Simulation summary

Calculations on CH₃N(C)CH* dissociation into CH₃NC* and CH* on Ni(111) with optB88-vdW//rev-vdW-DF2 (remark: not checked against measurements) yield a ΔEr (each adsorbed species calculated separately) of -0.86 eV.

Calculations on the reaction MoF6 → MoF5* + F* at a full inhibitor layer of butylphosphonic acid (bound by BuPO3H2 + OH* → PC4H10O3* + H2O; 5.4 per nm²), less one molecule per cell, on OH-terminated amorphous Al₂O₃ (7.2 OH nm⁻²) (1.11 nm² cell) with r²SCAN+rVV10 (remark: not checked against measurements; one patch of a glass that a learned potential made; the reference layer relaxed to a lower form; the slab has a lower form) yield an adsorbed-product state energy with respect to the isolated reactants of -1.37 eV.

With rev-vdW-DF2, we obtain for the reaction Si2H6* → 2 SiH3* on Si-terminated C54-TiSi2(111) precovered with 4.4 CH3CH(CH3)O per nm² (1.36 nm² cell) (remark: not checked against measurements; the surface itself rearranges; the layer rearranges into a lower form than its reference; an adsorbed state may be short-lived; the layer has a lower arrangement that the search missed; the search may have missed a lower arrangement of the layer) a ΔEr (each adsorbed species calculated separately) of 0.76 eV.

Calculations on the reaction Si-N + NH3 → Si-NH2 + H-N of one molecule with one Si-N bond in amorphous hydrogenated silicon nitride (SiN:H) with 20 atomic percent hydrogen (simulation cell Si₄₄N₆₂H₂₆) (at one 1.75 Å bond picked as typical, with the attacked Si bonded to 4 N, and the leaving N to 3 Si at angles of 116° and 125° to the bond) with r²SCAN+rVV10 (remark: this method missed its lab check on reaction energies; the glass is a bond-switching model; the attacked bond doesn't fully break) yield an overall reaction energy from the free gas molecule and guest-free glass to the product (negative if downhill) of 1.93 eV.